HZO (Pc), complex of aluminum on the zirconium site and lanthanum on the zirconium site, polar o-phase, (001) planes stacked Hf/Zr/Hf/Zr, q = -2 / r²SCAN / atoms-in-molecules (AIM) charge of one oxygen atom 1.2 Å from the defect's center -1.43 e / atoms-in-molecules (AIM) charge of one oxygen atom 1.8 Å from the defect's center -1.45 e / atoms-in-molecules (AIM) charge of one oxygen atom 2.2 Å from the defect's center -1.44 e / atoms-in-molecules (AIM) charge of one oxygen atom 2.7 Å from the defect's center -1.33 e / atoms-in-molecules (AIM) charge of one oxygen atom 2.8 Å from the defect's center -1.31 e / partial charge q from Bader analysis of one O atom 2.9 Å away from the defect center, the lower in signed value of 2 types there -1.40 e
Si(110), with one H on each top Si atom, etch step Br2(g) → Br (on a further Si) + Br (on the site's own Si), with the surface's Si-Si parted, and Si-H formed (the first reaction of Br2 near the Si-H end group's bond of (*Si)(*SiH)2SiH), 1.25 nm² cell / HSE06-D3(BJ)//r²SCAN+rVV10 (remark: not checked against measurements) / energy change on adsorption of the intact reactant (negative if bound) -0.30 eV / ΔE_rxn from isolated reactants to product -0.50 eV